DFT results

| formula | space group | case | theory | density of states within about 0.2 eV of the Fermi level [states/eV per atom] |
|---|---|---|---|---|
| CaPdBi | F-43m | (110) surface plane, d_slab = 9.5 Å | MS-PBEl | 0.647 |